1. wz-Zn0.67Mg0.33O alloyed with S at an anion fraction of 8.33%, zero pressure, one Zn32Mg16O44S4 SQS: r²SCAN+rVV10 average Born effective charge of O perpendicular to the c axis -2.02 e, mean Z*_33 of O (3 ∥ c) -2.08 e